Within harmonic transition-state theory on optB88-vdW//rev-vdW-DF2, the reaction MoH(Cp)* → MoH* + (Cp)* on Si-terminated tetragonal MoSi2(112) (remark: the same calculation in rev-vdW-DF2 missed its lab check on barriers; the surface itself rearranges; no saddle, and the path may rise further) is found to have a log10 of the backward rate constant in s⁻¹ (300 °C, per site at unit coverages) of 13.0.
Within r²SCAN with half a core hole, an O atom (neighbours In at 2.07 Å (which has 5 O), In at 2.09 Å (6 O), In at 2.20 Å (6 O); 3.6 Å from the defect) at an O vacancy (charge 0; the missing O was bonded to 2 In, 1 Ga and 1 Zn; nearest metals In at 1.6 Å, In at 2.0 Å, Zn at 2.5 Å, Ga at 2.8 Å and Zn at 3.6 Å) in amorphous 5:1:3 indium-gallium-zinc oxide (1 eV line broadening, absolute energy scale set by the measured peak of ZnO) (remark: not checked against measurements; a learned potential made the glass) is found to have a peak cross-section of the O K-edge absorption (1st of 2 peaks) of 1.09 Mb and a peak cross-section of the O K-edge absorption (2nd of 2 peaks) of 0.95 Mb.
A Br_N center in 2H-AlN (in the q = +2 charge state) was studied in r²SCAN, where its distance from Br to Al (the 3 nearest Al) equals 2.35 Å, its stretching force constant between Br and Al (the 3 nearest Al) equals 6.6 eV/Å², its distance from Br to Al (the 4th nearest Al) equals 2.51 Å and its stretching force constant between Br and Al (the 4th nearest Al) equals 2.6 eV/Å².
Within RPBE//r²SCAN+rVV10, the reaction Al(hfac)2* + F* + Hhfac(g) → Al(hfac)3* + HF(g) at a top Al atom (originally bonded to 5 F) on amorphous AlF₃ model (simulation cell with a 1.39 nm² cross-section parallel to the surface) (remark: not checked against measurements; a state may be metastable; crowded by its periodic images; one site of one small amorphous model) is found to have a reaction energy of the ligand's uptake of 1.63 eV.
Within r²SCAN on HSE06 geometries, the Nᵢ–Nᵢ pair in 4H-SiC (space group P6₃mc) (4H polytype, charge +1, spin 1/2, about C1 symmetry, nucleus: N with 2 C at 1.42 to 1.43 Å and 1 Si at 1.67 Å, part of the defect and with the most spin) (remark: this charge is never the stable one; in a test radical the isotropic part was over 25% off the all-electron value) is found to have an isotropic ¹⁴N hyperfine coupling a of 14.6 MHz and an axial ¹⁴N hyperfine coupling b (A∥ = a + 2b) of 12.2 MHz.
Mo((CH3)3CN)(N(CH3)2)2 adsorbed on Mo(110) precovered with 9.1 O per nm² (1.75 nm² of surface per periodic cell) was studied in rev-vdW-DF2, where its shortest bond from adsorbate Mo to surface Mo equals 2.48 Å, its shortest bond from adsorbate C to surface Mo equals 2.63 Å, its shortest bond from adsorbate H to surface Mo equals 2.16 Å, its shortest bond from adsorbate N to surface Mo equals 2.16 Å, its longest C-C bond length within the adsorbate equals 1.54 Å and its longest Mo-N bond length within the adsorbate equals 2.14 Å.
Within HISS, the Hᵢ–Sn_Ge pair in diamond-cubic Ge (space group Fd-3m) (net magnetization 0 μB (q = +1), 1 μB (q = 0), metastable geometry for q = +1) (remark: one charge is never the lowest (negative U); the pair isn't bound at some charges; one charge would lose its carrier to a band; such barriers missed their lab check, and real ones can be far lower) is found to have a Marcus capture barrier (electron capture at charge +1) of 2.14 eV, a classical capture barrier from the configuration-coordinate curves (hole capture at charge 0) of 0.04 eV and a Marcus capture barrier (hole capture at charge 0) of 0.04 eV.
Within PBEsol on HSE06 geometries, a Wᵢ center in monoclinic HfO₂ (charge +3, spin 1/2, about C1 symmetry, nucleus: O with 3 Hf at 2.12 to 2.40 Å and 1 W at 2.13 Å, 2.13 Å from the atom with the most spin) is found to have an isotropic ¹⁷O hyperfine coupling a of -1.18 MHz, an axial ¹⁷O hyperfine coupling b (A∥ = a + 2b) of -4.16 MHz, a quadrupole coupling eQVzz/h of ¹⁷O of -3.83 MHz and a net spin on the atom (in its Voronoi cell) of 0.035 electrons.
Within HSE, interstitial N in wurtzite ZnO (space group P63mc) (charge +1, spin 1, about Cs symmetry, nucleus: Zn with 4 O at 1.91 to 2.11 Å, 2.81 Å from the atom with the most spin) (remark: the isotropic part lacks core polarization) is found to have a principal ⁶⁷Zn hyperfine value (smallest in size) of 1.64 MHz, a principal ⁶⁷Zn hyperfine value (middle in size) of 1.88 MHz and a principal ⁶⁷Zn hyperfine value (largest in size) of 4.90 MHz.
Within transition-state theory on optB88-vdW//r²SCAN+rVV10, the reaction Ru(cymene)(chd) → C16H21Ru* + H* (by C-H scission; Ru(cymene)(chd) = (1,3-cyclohexadiene)(p-cymene)ruthenium) at a full inhibitor layer of acetylacetone (enol) (bound by Hacac → C5H7O2* + ½ H2; 2.5 per nm²), less one molecule per cell, on bare (0001) face of ruthenium (supercell area 1.57 nm², p_gas = 10 Pa) (remark: not checked against measurements; a spectator ligand has slipped on or left its metal; other bonds change too; the top may be a constrained point on the way into the layer; with estimated vibrations) is found to have a log10 of the reverse rate constant in s⁻¹ (250 °C) of 7.7.
oxygen vacancy (V_O) in a-InGaZnO₄ (mean for O sites with a first coordination shell of 2 In, 1 Ga and 1 Zn) was studied in r²SCAN (remark: a learned potential made the glass; not checked against measurements), where its energy relative to the average O site (charge +2) equals 0.06 eV.
Within ωB97M-V//ωB97X-D3(BJ), the gas-phase dissociation Ir(O)H⁺ → IrH⁺ + O (remark: not checked against measurements) is found to have a dissociation energy at 0 K of 3.95 eV.
The reaction O-[C6H15Si]* + HfCl4 → O-HfCl3* + [C6H15Si]Cl at a full inhibitor layer of butyl(dimethylamino)dimethylsilane (bound by SiMe2(nBu)(NMe2) + H* → SiC6H15* + C2H7N; 2.1 per nm²) on amorphous SiO₂ with 4.1 OH per 100 Å² of surface (supercell area 1.45 nm², p_gas = 10 Pa) was studied in transition-state theory on optB88-vdW//r²SCAN+rVV10 (remark: not checked against measurements; one patch of a glass that a learned potential made; the slab has a lower form; with estimated vibrations), where its log10 of the rate constant of the reaction from the adsorbed state in s⁻¹ (250 °C) equals -7.4.
Within rev-vdW-DF2, an ordered monolayer of the amine C10H6F17N (R-NH2 → RNH2*, R = 1H,1H,2H,2H-perfluorodecyl) on Cu(111) (clean surface) (3.64 × 10¹⁴ molecules/cm², 2 per cell) (remark: this kind of calculation missed its lab check; such changes were mostly too negative) is found to have a change in work function on coating of -1.36 eV.
SiCl₃CH₂CHCH₂_ads → SiCl₂CH₂CHCH₂_ads + Cl_ads on silicon-terminated CoSi₂(111) was studied in rev-vdW-DF2 (remark: this method missed its lab check), where its activation barrier from the adsorbed reactant equals 0.95 eV and its energy of the transition state relative to the gas-phase reactant equals 0.29 eV.
Within LAK on r²SCAN geometries, an H atom (neighbours Zn at 1.67 Å (which has 3 O), In at 1.81 Å (4 O); nearest O at 2.27 and 2.60 Å) at an O vacancy holding two H (charge +1; as two H on metals; the missing O was bonded to 1 In and 3 Zn; nearest metals Zn at 1.8 Å, Zn at 2.1 Å, In at 2.1 Å, Zn at 2.6 Å and Zn at 3.5 Å) in amorphous 1:1:2 indium-gallium-zinc oxide (remark: a learned potential made the glass; this form is never the stable one in HSE06) is found to have a net s spin on the atom (in its PAW sphere) of 0.080 electrons.
Within LDA + Kubo-Greenwood on PBEsol geometries, amorphous Ir65O35 (melt-quenched, atoms at rest) (remark: the same calculation in r2SCAN missed its lab check on glasses; its elements have begun to separate, so it may depend on the cell's size; a learned potential made the glass) is found to have a residual resistivity of 157 μΩ cm.
Cr substituting for Sc at the (111) superlattice intrinsic stacking fault (SISF) in Al-Sc compound Al₃Sc (space group Pm-3m) (fault vector 1/3[-1-12]) was studied in r²SCAN, where its magnetic moment of Cr (on the site nearest the fault plane) equals 3.21 μB and its magnetic moment of Cr (far from the fault) equals 3.13 μB.
Within DD-r²SCAN, a Caᵢ center in Si-I (spin magnetic moments of 1 and 2 μB in charge states +1 and 0, respectively) (remark: the spin is unsure; depends on the cell's size; such values missed their lab check) is found to have a relaxation energy (charge +1, from the geometry of charge 0) of 0.02 eV, a Huang Rhys factor (charge +1, from the geometry of charge 0) of 0.72, an effective phonon energy (charge +1, along the +1/0 configuration coordinate) of 29 meV, a relaxation energy (charge 0, from the geometry of charge +1) of 0.02 eV, a Huang Rhys factor (charge 0, from the geometry of charge +1) of 0.62 and an effective phonon energy (charge 0, along the +1/0 configuration coordinate) of 26 meV.
hydrogen interstitial (H_i) in amorphous In-Ga oxide with In:Ga = 3:1 (180-atom cell, configuration 2) was studied in DD-PBE0 (remark: a learned potential made the glass; not checked against measurements), where its transition level below conduction band (+1/-1, between each charge's most stable site, counting only the hydride at -1) equals -0.83 eV and its transition level below conduction band (+1/-1, between each charge's most stable site) equals -0.54 eV.
Within RPBE on r²SCAN+rVV10 geometries, single Sb atom on freestanding 1H-MoSe₂ monolayer with an Se divacancy formed by removing the top and bottom Se atoms of one column (remark: not checked against measurements; leaving the opening costs more) is found to have a barrier to pass through the sheet from where it lands of 2.30 eV.
gaseous W(OMe)3⁻ (triplet, anion of: trimethoxotungsten) was studied in B2GP-PLYP-D3(BJ)//ωB97X-D3(BJ) (remark: spin-contaminated), where its electronic energy of the singlet relative to the triplet equals 0.43 eV.
dissociation of adsorbed CO into C and O adatoms on the Si-terminated NiSi₂(111) surface was studied in rev-vdW-DF2 (remark: not checked against measurements), where its reaction energy (each species adsorbed separately) equals 0.62 eV.
the gas-phase reaction SiCl3N(C(CH3)(NCH3))(CH3) → SiCl3NC(CH3)(NCH3) + CH3 was studied in a collision-limit estimate on ωB97M(2)//PBE0-D3(BJ) with Lindemann falloff (remark: not checked against measurements), where its log10 of an upper bound on the rate constant in s⁻¹ (300 °C, in 100 Pa of N2) equals -13.8.
Within ωB97M(2)//PBE0-D3(BJ), gaseous Ni(acac)2 (acac: acetylacetonato) (remark: a ground state's spin is unsure) is found to have an energy of the triplet relative to the singlet of 45.3 kJ/mol.
Within r²SCAN+rVV10, Pca2₁ Hf₀.₅Zr₀.₅O₂ with In on 3.12% and Ta on 3.12% of the cation sites (zero stress, one Hf₁₅Zr₁₅InTaO₆₄ special quasirandom structure (SQS)) is found to have a mean Born effective charge of In of 3.70 e, a mean Born effective charge of Hf of 5.25 e, a mean Born effective charge of Zr of 5.33 e, a mean Born effective charge of Ta of 6.25 e and a mean Born effective charge of O of -2.64 e.
An isolated [2-1-10] wire in vacuum, 0.47 nm in diameter, of palladium silicide (Pd₂Si) (space group P-62m) (8 atoms per unit cell, composition Pd₅Si₃, T = 300 K, transport along the wire axis) was studied in PBEsol on rescaled r²SCAN geometries (remark: not checked against measurements; partly reconstructed from the ideal cut; functionals differ widely on its moments; another spin state competes), where its ballistic conductance (Fermi level shifted by -0.2 eV) equals 1.18 G₀, its ballistic conductance (Fermi level shifted by -0.1 eV) equals 1.51 G₀, its ballistic conductance (Fermi level shifted by +0.1 eV) equals 1.49 G₀ and its ballistic conductance (Fermi level shifted by +0.2 eV) equals 1.02 G₀.
Within r²SCAN+rVV10, single Au atom on freestanding 1T-PtSe₂ monolayer with one Se vacancy in the top Se layer (remark: this method missed its lab check) is found to have a binding energy (at its deepest site, against the free atom, positive if bound) of 3.63 eV, an energy relative to the free atom (at the transition state for passing through) of -1.06 eV, an energy relative to bulk Au (at its deepest site) of 0.19 eV, an energy relative to bulk Au (at the transition state for passing through) of 2.75 eV, an energy relative to an adatom on the pristine sheet (at its deepest site) of -2.09 eV and an energy relative to an adatom on the pristine sheet (at the transition state for passing through) of 0.47 eV.
The reaction N-H* + HfCp(NMe2)3 → N-Hf(C5H5)(NMe2)2* + HNMe2 (HfCp(NMe2)3 = (cyclopentadienyl)tris(dimethylamido)hafnium) at a full inhibitor layer of 1,2,4-triazole (bound by triazole + NH2* → C2H2N3* + NH3; 3.4 per nm²) on amorphous Si3N4 with 4.3 NH2 and 4.3 NH per nm² (1.16 nm² cell, gas at 10 Pa) was studied in transition-state theory on ωB97M-V//r²SCAN+rVV10 (remark: not checked against measurements; an unconfirmed saddle; its edge-sharing tetrahedra may be unusually reactive; one patch of a glass that a learned potential made; the slab has a lower form; with estimated vibrations), where its Arrhenius activation energy of the reaction from the adsorbed state (250 °C) equals 0.61 eV, its log10 of the rate constant of the reaction from the adsorbed state in s⁻¹ (250 °C) equals 7.2 and its log10 of the reaction probability per collision (250 °C) equals -4.9.
perovskite-structured CdHfO₃ (stress-free R3c crystal, a ≤ b ≤ c along the pseudocubic cell edges) was studied in r²SCAN+rVV10, where its lattice constant a equals 3.986 Å, its lattice constant b equals 3.986 Å, its lattice constant c equals 3.986 Å and its volume per formula unit equals 63.22 Å³.
One HF molecule in hydrogenated amorphous carbon (a-C:H, 36 at.% H, C₉₆H₅₄ cell) (most favorable site in one cell, center to nearest glass atom 2.1 Å before insertion, shortest contact after insertion 1.97 Å for H–C) was studied in r²SCAN on r²SCAN+rVV10 geometries (remark: not checked against measurements; the glass is a bond-switching model), where its solution energy (from the free gas, negative if bound) equals -0.31 eV.
the aqueous conversion of [Mo(OH)4(H2O)2] (distorted octahedral, triplet) to [Mo(OH)4(H2O)] (trigonal bipyramidal, triplet) (balanced with H2O(l)) was studied in ωB97M-V/SMD//B3LYP-D4 with no outer waters (remark: not checked against measurements), where its standard Gibbs energy change at 25 °C equals -6.7 kJ/mol.